Computed values

Within DFT-PBEsol, Co4Ga3Ge (space group P4/mmm) (+1% uniaxial strain along [110], other dimensions held) is found to have a density of states within about 0.2 eV of the Fermi level of 0.547 states/eV per atom, a spin polarisation near the Fermi level of 35.64 %, a largest spin moment on one atom of 0.583 μB, an energy relative to the unstrained cell of 1.006 meV/atom and a uniaxial stress, positive in tension of 2.842 GPa.
Within mBEEF, cubic FeCo₂Ga (space group Fm-3m) is found to have a density of states within about 0.2 eV of the Fermi level of 0.333 states/eV per atom, a mean Fermi velocity of 5.317 10⁵ m/s, a spin polarisation near the Fermi level of 18.29 % and a largest spin moment on one atom of 2.865 μB.